Simulation summary

Formula; Space group; System; Method; Result
InAl3O6; R3; -; SevenNet-l3i5+D3(BJ) (machine-learned potential); formation energy -2.7 eV/atom
Ba2SnTiO6; Fm-3m, cubic; (001)-plane biaxial strain: +2%, cell clamped out of plane; rigid-ion Morse (force field); "energy relative to the unstrained cell 11.13 meV/atom; mean in-plane stress, positive in tension 6.291 GPa"
WMoO6; P21/m; P21/m order with 33% unlike pairs; rev-vdW-DF2; energy relative to the P21/m order with 0% unlike pairs -0.357 meV/atom
AlV2O4; Fd-3m; -; DFT-LDA; magnetic moment 0.1 μB/atom